1. hafnium niobium nitride HfNbN2 [No. 12]: r2SCAN meta-GGA E_form -1.66 eV per atom
2. Fe6GeAs [No. 166]: PET-OMat-S (machine-learned potential) E_form -0.07 eV per atom